HSE06 gives a (110)-oriented surface of CoPd$_2$Pt$_2$ (No. 139) (film 3.8 angstroms in thickness) a computed band gap of 0.00 eV.
PBEsol gives a neutral Ge$_{i}$ center in ordered Sn$_{0.8}$Ge$_{0.2}$S$_{0.8}$Se$_{0.2}$ (No. 8) (30 atoms/cell) (remark: doubtful: the result may have an error that comes from the set-up or the analysis) a largest shift of a host atom of 2.157 Å.
PBEsol predicts that a neutral C interstitial in V3C (Pmmn) (32-atom cell, C-rich) has a formation energy of -0.30 eV.
PET-OMat-S (machine-learned potential) gives suredaite (PbS$_3$Sn) a volume of 25.2 Å³ per atom.
SCAN+rVV10 predicts that a Ga$_{Si}$ center (site 2 of 3) in Ca$_2$Ir$_3$PtSi$_4$ (No. 21) (substitution level 1/12) has a density of states within about 0.4 eV of the Fermi level of 0.430 states/eV per atom.
r2SCAN predicts that a (100) thin film of AgCu$_7$ (t ≈ 7 Å, outermost Ag atoms replaced with Ni) (remark: doubtful) has a density of states within about 0.2 eV of the Fermi level of 0.347 states/eV per atom.
PBEsol predicts that a (101) thin film of Mn$_3$N$_2$ (t ≈ 11 Å, outermost Mn atoms replaced with Co) (remark: doubtful) has a density of states within about 0.2 eV of the Fermi level of 0.793 states/eV per atom, a spin polarisation near the Fermi level of 7.06 % and a largest spin moment on one atom of 2.217 μB.
HSE06 gives a (010)-oriented surface of As$_3$Ga$_5$NP (No. 44) (film 7.6 angstroms in thickness) a computed smallest direct gap of 0.859 eV.
LDA gives In$_3$Pd$_2$PtTi$_3$ (No. 189) a magnetic moment of 0.00 μB per atom.
r2SCAN gives a (100)-oriented surface of ordered RbCl$_{0.2}$I$_{0.8}$ (No. 71) (film 10.0 angstroms in thickness) an ionization energy of 5.55 eV.
PET-OMat-S (machine-learned potential) gives In$_3$S$_5$SeY$_3$ (No. 8) a formation energy of -1.40 eV per atom.
r2SCAN predicts that a (100)-oriented surface of Ga$_2$YZn$_2$ (No. 139) (film 6.1 angstroms in thickness) has a mean distance to the nearest neighbour of 2.667 Å, a distance between the film's outermost nuclei of 4.587 Å and a shortest distance between two atoms of 2.453 Å.
HSE06 gives a Sn$_{Ga}$ center in CuGaHg$_2$Se$_4$ (No. 82) (substitution level 1/5) a computed widest gap near the Fermi level of 0.231 eV and a computed gap between filled and empty levels of 0.000 eV.
r2SCAN+SOC predicts that a neutral Ag-on-Au antisite (site 2 of 2) in Au2Ag (Pnma) (24-atom cell) has a density of states within about 0.4 eV of the Fermi level of 0.258 states/eV per atom.
r2SCAN gives a neutral La vacancy (next to 3 As and 3 Te) in La4AsTe3 (R-3m) (32-atom cell) a mean outward shift of the defect site's first shell of neighbours of 0.041 Å and a largest shift of a host atom of 0.104 Å.
r2SCAN+D4 predicts that a two-dimensional (2D) nanosheet of B$_2$C$_8$N$_8$Zn (No. 164) (N = 2 layers) has an ionization energy of 10.12 eV.
r2SCAN gives In substituting for Cd (next to 1 S and 3 Se) in Mg2Cd2S3Se (P3m1) (1 in 8) a substitution energy of 1.24 eV.
MACE-MPA-0 (machine-learned potential) predicts that a (100)-oriented surface of BaGa$_2$GeIn (No. 5) (film 9.7 angstroms in thickness) has a surface energy of 0.41 J/m².
HSE06 predicts that Mo3PtSe2S2Te4 (Cm) (remark: doubtful: it includes the strain energy of another functional's geometry) has a formation energy of -0.49 eV per atom.
r2SCAN predicts that ordered Cd$_{0.8}$Mg$_{0.2}$S$_{0.6}$Te$_{0.4}$ (No. 8) has a volume of 28.6 Å³ per atom.
PBEsol predicts that Ge$_3$Nb$_2$Si$_3$Ti (No. 5) has a longitudinal speed of sound in a polycrystal of 7.111 km/s, a transverse speed of sound in a polycrystal of 4.415 km/s and an elastic Debye temperature of 588.2 K.
PBEsol predicts that a neutral C$_{i}$ center in AuInPd$_2$ (No. 123) (32-atom supercell, referenced to the pure elements) has a formation energy of 3.24 eV.
r2SCAN predicts that a neutral Sn$_{i}$ center in CdPb$_6$S$_8$Sn (No. 10) (32-atom supercell, referenced to the pure elements) has a formation energy of 2.78 eV.
rVV10 gives CaMgP$_2$Se$_6$ (No. 146) a volume of 25.8 Å³ per atom.
r2SCAN+SOC gives a Mg$_{Ag}$ center (next to 10 Ag and 2 Al) in Ag$_2$Al (No. 10) (substitution level 1/16) (remark: doubtful: it includes the strain energy of another functional's geometry) a substitution energy of -0.32 eV.
DD-r2SCANH predicts that Cs4AgBr3 (Cmmm) has a computed band gap of 3.72 eV.
HSE06 predicts that a (11-20)-oriented surface of Au$_3$Bi$_3$In$_4$ (No. 156) (film 4.4 angstroms in thickness) (remark: doubtful) has an electron affinity of 3.85 eV.
r2SCAN gives a neutral V$_{Mn}$ center in H$_5$MnRb$_3$ (No. 140) (36-atom supercell, referenced to the pure elements) (remark: not the ground state; doubtful: the cell, or its vacuum, may be too small for this result) a formation energy of 1.29 eV.
r2SCAN gives In$_3$Pd (No. 63) a density of states within about 0.4 eV of the Fermi level of 0.326 states/eV per atom.
r2SCAN gives a (001)-oriented surface of BaPt$_4$Si$_4$ (No. 87) (film 4.6 angstroms in thickness) a surface energy of 1.07 J/m².
HSE06 predicts that In substituting for Zn in Mg2ZnAs2 (P3m1) (1 in 6) has a computed widest gap near the Fermi level of 0.932 eV and a computed gap between filled and empty levels of 0.000 eV.
r2SCAN predicts that a neutral P vacancy in Pd8Zn2P (P4/mmm) (44-atom cell) has a density of states within about 0.4 eV of the Fermi level of 0.705 states/eV per atom.